nickel nitrate (Ni(NO₃)₂) in #154, (101̄1) face
functional: r2SCAN+U+rVV10
E_surf: 0.21 J/m²